Simulation summary

According to r²SCAN, Y2Rh5Ge2Bi (space group P4/mbm) has a number of 4p electrons per germanium atom in filled states of 2.7, a centre of gravity of the occupied Ge 4p states with respect to the Fermi energy of -4.59 eV, a number of 6s electrons per bismuth atom in filled states of 1.7, a centre of gravity of the occupied Bi 6s states with respect to the Fermi energy of -11.76 eV, a number of 6p electrons per bismuth atom in filled states of 3.2 and a centre of gravity of the occupied Bi 6p states with respect to the Fermi energy of -4.02 eV. According to r2SCAN+rVV10, C22H18Br2N2O8 (space group C2/m) has a number of 2p electrons per carbon atom in filled states of 2.6, a band center ε_2p − E_VBM of occupied C states of -4.79 eV, a number of 1s electrons per hydrogen atom in filled states of 0.6, a band center ε_1s − E_VBM of occupied H states of -6.32 eV, a number of 2p electrons per oxygen atom in filled states of 4.7 and a band center ε_2p − E_VBM of occupied O states of -3.36 eV. At the r²SCAN level, TlHgZrF7 (thallium mercury zirconium fluoride) (space group Cmcm) shows a number of 6s electrons per thallium atom in filled states of 1.9, a band center ε_6s − E_VBM of occupied Tl states of -1.25 eV, a number of 6p electrons per thallium atom in filled states of 0.3, a band center ε_6p − E_VBM of occupied Tl states of -2.44 eV, a number of 5d electrons per mercury atom in filled states of 9.9 and a band center ε_5d − E_VBM of occupied Hg states of -3.21 eV. At the r²SCAN level, Pd2Te2Se (space group P21/m) shows a number of 4d electrons per palladium atom in filled states of 9.1, a centre of gravity of the occupied Pd 4d states with respect to the Fermi energy of -3.57 eV, a number of 5s electrons per tellurium atom in filled states of 1.9, a centre of gravity of the occupied Te 5s states with respect to the Fermi energy of -11.83 eV, a number of 5p electrons per tellurium atom in filled states of 4.0 and a centre of gravity of the occupied Te 5p states with respect to the Fermi energy of -3.61 eV. At the r²SCAN level, the Ca-Pd-Cu-Zn compound CaPdCuZn (space group R3m) shows a number of 4d electrons per palladium atom in filled states of 9.6, a centre of gravity of the occupied Pd 4d states with respect to the Fermi energy of -3.19 eV, a number of 3d electrons per copper atom in filled states of 9.8, a centre of gravity of the occupied Cu 3d states with respect to the Fermi energy of -3.01 eV, a number of 3d electrons per zinc atom in filled states of 10 and a centre of gravity of the occupied Zn 3d states with respect to the Fermi energy of -7.38 eV. According to r²SCAN, Zr2Cr4Fe3C3 (zirconium chromium iron carbide) (space group C2/c) has a number of 4d electrons per zirconium atom in filled states of 3.0, a centre of gravity of the occupied Zr 4d states with respect to the Fermi energy of -2.87 eV, a number of 3d electrons per chromium atom in filled states of 5.1, a centre of gravity of the occupied Cr 3d states with respect to the Fermi energy of -2.45 eV, a number of 3d electrons per iron atom in filled states of 6.6 and a centre of gravity of the occupied Fe 3d states with respect to the Fermi energy of -2.65 eV. At the r²SCAN level, RbPdAlF6 (rubidium palladium aluminum fluoride) (space group Pnma) shows a number of 2p electrons per fluorine atom in filled states of 5.7 and a band center ε_2p − E_VBM of occupied F states of -4.21 eV. At the r²SCAN level, BaPdInSi2 (barium palladium indium silicide) (space group I4mm) shows a number of 5p electrons per barium atom in filled states of 5.9, a centre of gravity of the occupied Ba 5p states with respect to the Fermi energy of -13.29 eV, a number of 4d electrons per palladium atom in filled states of 9.3, a centre of gravity of the occupied Pd 4d states with respect to the Fermi energy of -3.69 eV, a number of 5s electrons per indium atom in filled states of 1.3 and a centre of gravity of the occupied In 5s states with respect to the Fermi energy of -5.36 eV. At the r²SCAN level, Zr6CON2 (space group R3) shows a number of 2p electrons per nitrogen atom in filled states of 4.1 and a centre of gravity of the occupied N 2p states with respect to the Fermi energy of -4.59 eV. At the r2SCAN+U level, Mn4SnO8 (manganese tin oxide) (space group C2/m) shows a number of 3d electrons per manganese atom in filled states of 4.9, a band center ε_3d − E_VBM of occupied Mn states of -3.18 eV, a number of 5s electrons per tin atom in filled states of 0.6, a band center ε_5s − E_VBM of occupied Sn states of -7.04 eV, a number of 5p electrons per tin atom in filled states of 0.9 and a band center ε_5p − E_VBM of occupied Sn states of -4.81 eV. According to r²SCAN, the Sr-Au-In-Ga compound Sr3Au4In2Ga2 (space group P-3m1) has a number of 4s electrons per gallium atom in filled states of 1.6, a centre of gravity of the occupied Ga 4s states with respect to the Fermi energy of -6.09 eV, a number of 4p electrons per gallium atom in filled states of 2.7 and a centre of gravity of the occupied Ga 4p states with respect to the Fermi energy of -2.03 eV. At the r2SCAN+rVV10 level, Si2H6Se (space group P43212) shows a number of 3p electrons per silicon atom in filled states of 2.4, a band center ε_3p − E_VBM of occupied Si states of -3.24 eV, a number of 1s electrons per hydrogen atom in filled states of 1.1, a band center ε_1s − E_VBM of occupied H states of -3.93 eV, a number of 4p electrons per selenium atom in filled states of 4.5 and a band center ε_4p − E_VBM of occupied Se states of -1.64 eV. At the r2SCAN+rVV10 level, Sn3PSe2 (space group I4/mmm) shows a number of 5s electrons per tin atom in filled states of 1.8, a centre of gravity of the occupied Sn 5s states with respect to the Fermi energy of -6.19 eV, a number of 5p electrons per tin atom in filled states of 1.9, a number of 3p electrons per phosphorus atom in filled states of 3.7, a centre of gravity of the occupied P 3p states with respect to the Fermi energy of -3.16 eV and a number of 4p electrons per selenium atom in filled states of 4.5. At the r²SCAN level, K2GeO3 (space group Cmc21) shows a number of 2p electrons per oxygen atom in filled states of 5.2 and a band center ε_2p − E_VBM of occupied O states of -1.47 eV. According to r²SCAN, Nd4N2Se3 (space group C2/c) has a number of 5d electrons per neodymium atom in filled states of 1.7, a band center ε_5d − E_VBM of occupied Nd states of -2.21 eV, a number of 2p electrons per nitrogen atom in filled states of 4.0, a band center ε_2p − E_VBM of occupied N states of -1.28 eV, a number of 4p electrons per selenium atom in filled states of 4.7 and a band center ε_4p − E_VBM of occupied Se states of -1.93 eV. According to r²SCAN, La5Ge2Sb (space group I4/mcm) has a number of 4p electrons per germanium atom in filled states of 2.9, a centre of gravity of the occupied Ge 4p states with respect to the Fermi energy of -1.70 eV, a number of 5s electrons per antimony atom in filled states of 1.5, a centre of gravity of the occupied Sb 5s states with respect to the Fermi energy of -9.31 eV, a number of 5p electrons per antimony atom in filled states of 3.7 and a centre of gravity of the occupied Sb 5p states with respect to the Fermi energy of -2.60 eV.